According to DFT-r2SCAN, Ti2OsPtSb2 (space group I-42d) has a ΔH$_f$ of -0.8 eV atom⁻¹.

At the DFT-r2SCAN level, AsCu$_2$PdSe$_4$ (space group I-4) shows a Drude plasma frequency of 2.93 eV, a r.m.s. Fermi speed of 3.51 ×10⁵ m/s, a resistivity–mean free path product (ρλ) of 22.2 ×10⁻¹⁶ Ω m², a smallest principal plasma frequency of 2.88 eV, a maximum plasma energy ħω_p of 3.03 eV and a ρ$_{0λ}$ along the best axis of 21.3 ×10⁻¹⁶ Ω m².

At the DFT-r2SCAN level, MnRh3 (space group Cmmm) shows an electronic DOS at the Fermi energy of 1.03 per eV per atom.

At the r²SCAN+rVV10 level, cesium lanthanum neptunium sulfide (Cs$_3$La$_2$NpS$_6$) (space group C2/m) shows a density of states effective mass for electrons of 1.2 m_e, an electron effective density of states (Nc) at room temperature of 3.5e+19 cm⁻³, an energy difference from the first conduction band to the next with the same spin of 0.25 eV, an effective mass of a hole (m*$_h$) of 33 m_e, a valence-band density-of-states effective mass of 14 m_e and a N$_v$ at room temperature of 1.3e+21 cm⁻³.

At the DFT-r2SCAN level, the Hf-Mo-Sn compound HfMoSn$_4$ (space group I4/mcm) (remark: metallic, and in good metals electrons carry most of the heat) shows a bulk-to-shear modulus ratio of 1.63, a compressional wave velocity of 4.58 km/s, a sound velocity v$_T$ (shear mode) of 2.66 km/s, a v$_m$ of 2.95 km/s, a Debye temperature T$_D$ of 310 K and a minimum lattice thermal conductivity κ$_{min}$ of 0.69 W/m·K.

According to DFT-r2SCAN, calcium magnesium germanide (CaMg$_2$Ge$_2$) (space group P4/nmm) has a Ca 3d partial density of states at the Fermi level per eV per Ca atom of 0.14, a Ge 4s partial density of states at the Fermi level per eV per Ge atom of 0.028 and a Ge 4p partial density of states at the Fermi level per eV per Ge atom of 0.49.

At the r²SCAN+rVV10 level, praseodymium bismuth nitride (Pr$_2$BiN) (space group P4/nmm) shows an absorptance averaged over the solar spectrum in the opaque limit of 62 %, a daylight transmittance of a 10 nm film of 36 %, a hyperbolic spectral bandwidth Δ(ħω) of 0.00 eV and an average interband ε₂ between 800 and 2500 nm of 9.3.

At the DFT-r2SCAN level, the Sr-Ag-Zn-In compound Sr$_2$Ag$_6$ZnIn (space group C2/m) shows a CIE 1976 lightness of 89, a CIELAB red-green coordinate a* of -2, a CIELAB b* (+ yellow, − blue) of 2 and a CIE 1976 a,b chroma of 3.